SrCuF4 in I4/mcm
functional: r2SCAN+U
formation energy: -3.08 eV per atom